At the vdW-DF-cx level, KZn2AlS4 [I-42m, no. 121] shows a CBM effective mass of 0.20 m₀.
At the r2SCAN+D3(BJ)-ATM level, ordered CuIn0.5Al0.5Se0.5S1.5 [P1, no. 1] shows a CBM effective mass of 0.18 m₀.
According to r2SCAN meta-GGA, Ba2Pb3SnS6 [C2] has a CBM effective mass of 0.24 m₀.
At the GGA-PBEsol level, ordered Sn0.8Ge0.2Te [I4, no. 79] (remark: doubtful: the gap is so narrow that the bands may be inverted) shows a CBM effective mass of 0.12 m₀.
At the GGA-PBEsol level, NbRuBi [F-43m, no. 216] shows a CBM effective mass of 0.29 m₀.
According to DFT-LDA, RbVF6 [R-3m, no. 166] (remark: doubtful) has a CBM effective mass of 4.50 m₀.
According to AM05, ordered Ba0.5Sr0.5PbO3 [I-42m, no. 121] (remark: doubtful: the gap is so narrow that the bands may be inverted) has a CBM effective mass of 0.22 m₀.
According to r2SCAN meta-GGA, ordered Sr0.5Ca1.5PbSnO6 [P1, no. 1] has a CBM effective mass of 0.48 m₀.
At the WC level, BeZnSi2Sb4 [I-4, no. 82] shows a CBM effective mass of 0.37 m₀.
According to TM, ordered Cd0.6Mg0.4S0.8Te0.2 [R3m, no. 160] has a CBM effective mass of 0.17 m₀.
At the r2SCAN meta-GGA level, Ti2Sn3C5 [R3m, no. 160] shows a CBM effective mass of 0.74 m₀.
At the WC level, LiVCoAl [F-43m, no. 216] (remark: doubtful: the gap is so narrow that the bands may be inverted) shows a CBM effective mass of 0.52 m₀.